Crystal; System; Theory; Remark; Reaction energy before product desorption, relative to the separated reactants [eV]
clean Ru(0001); "reaction Ru(EtCp)2 → C14H17Ru* + H* (by C-H scission; Ru(EtCp)2 = bis(ethylcyclopentadienyl)ruthenium) at a full inhibitor layer of butanethiol (bound by BuSH → C4H9S* + ½ H2; 5.7 per nm²), less one molecule per cell,, 1.57 nm² of surface per supercell"; rev-vdW-DF2//r2SCAN+rVV10; not checked against measurements; 0.14